Computed values

hexagonal Lu5In3 (P63/mcm)
functional: PET-OMat (a learned potential that was trained on PBE), at its own relaxed structure and not DFT's
ΔH_f: -0.34 eV per atom

monoclinic CrP4 (C2/c)
functional: BLYP
ΔH_f: -0.19 eV per atom